Crystal & Symmetry & Theory & Remark & Result \\
\hline
Sc2NbSiO7 & Cm & vdW-DF-cx & doubtful: a missing or small moment may come from starting with too little spin, or none & density of states within about 0.4 eV of the Fermi energy 0.380 states/eV per atom \\
Sc6O & P-31m, no. 162 & optB88-vdW & - & density of states within about 0.2 eV of the Fermi energy 1.499 states/eV per atom \\
CrB-type nickel monoboride & - & HSEsol & without LO-TO splitting & highest-frequency Γ mode without LO–TO splitting 802 cm⁻¹ \\
InLuSe2 & R3m, no. 160 & HSE06 & - & frequency of the lowest Γ-point optical mode (negative values denote imaginary frequencies) 39.16 cm⁻¹ \\